{"formula": "Hf2AgPdCu2", "sg": "I4/mmm", "xc": "MACE-MPA-0 (machine-learned potential)", "formation energy [eV/atom]": -0.30}
{"formula": "SrMg₂SnSi", "sg": "I4mm, tetragonal", "case": "tin-site antimony, substituted fraction x = 1/5", "xc": "r2SCAN+SOC", "density of states within about 0.4 eV of the Fermi level [states/eV per atom]": 0.304}
{"formula": "Ba₄Ta₂O₉", "sg": "P6₃/m, hexagonal", "case": "tantalum-site bismuth, substituted fraction x = 1/4", "xc": "TPSS", "remark": "doubtful: it includes the strain energy of another functional's geometry", "substitution energy [eV]": 7.48}
{"formula": "Y₂CuCo₃Ge₄", "sg": "P-4m2, tetragonal", "case": "neutral copper on the cobalt site (4-fold site), simulation box of 30 atoms", "xc": "PBEsol+DMFT", "largest lasting moment of a d shell in the paramagnet [μB]": 0.497, "largest instantaneous moment of a d shell [μB]": 1.468}
{"formula": "NiAu₂Sn₄", "sg": "C2/m, monoclinic", "xc": "r²SCAN", "volume [Å³/atom]": 22.0}
{"formula": "TiRuPtAl", "sg": "P4mm, tetragonal", "xc": "r²SCAN", "lattice constant a [Å]": 3.142, "lattice constant c [Å]": 5.852}
{"formula": "Ga2AlN2P", "sg": "Imm2", "case": "(100) surface, 5.1 Å film", "xc": "PBEsol+D3(BJ)", "ionization energy [eV]": 5.37}
{"formula": "In2GeS", "sg": "I-42d", "xc": "GGA-PBEsol", "formation energy [eV/atom]": -0.21}
{"formula": "In₄GaBAs₆", "sg": "P1, triclinic", "case": "neutral indium vacancy (site 3 of 4), simulation box of 36 atoms", "xc": "r²SCAN", "mean outward shift of the defect site's first shell of neighbours [Å]": -0.296, "largest shift of a host atom [Å]": 0.470}
{"formula": "(111) L12 TiIr₃ surface", "case": "8.9-Å-thick slab", "xc": "r2SCAN+rVV10", "surface energy [J/m2]": 3.14}
{"formula": "Sc₅O₂", "sg": "C2/c, monoclinic", "case": "oxygen-site carbon, C doping level: 12.5%", "xc": "GGA-PBEsol", "density of states within about 0.4 eV of the Fermi level [states/eV per atom]": 1.071}
{"formula": "CoP₂O₇", "sg": "C2, monoclinic", "xc": "HSE", "largest spin moment on one atom [μB]": 3.374}